First-principles data

NbSnS3Se (No. 8), Sb(S) defect (site 5 of 6), 1 in 18 by PET-MAD-S 1.6 (machine-learned potential) (remark: doubtful: it includes the strain energy of another functional's geometry) -> energy of substitution 1.62 eV